When ordered Mg0.25Hg0.75Te [No. 8] is calculated with GGA-PBEsol, the mean distance from the Mg site to its 4 nearest neighbours is 2.796 Å.

We ran GGA-PBE on Mg8Se2Te3S3 [No. 6] and found that its mean distance from the Mg site to its 4 nearest neighbours is 2.632 Å.

We ran GGA-PBEsol on Mg5S3Se2 [Cm] and found that its mean distance from the Mg site to its 4 nearest neighbours is 2.497 Å.

When Cd3Mg2Se4Te [Cm] is calculated with GGA-PBE, the mean distance from the Mg site to its 4 nearest neighbours is 2.650 Å.

We ran GGA-PBEsol on Mg4SSeTe2 [Pm] and found that its mean distance from the Mg site to its 4 nearest neighbours is 2.653 Å.

When PbMg5S2Se4 [No. 8] is calculated with GGA-PBEsol, the mean distance from the Mg site to its 4 nearest neighbours is 2.539 Å.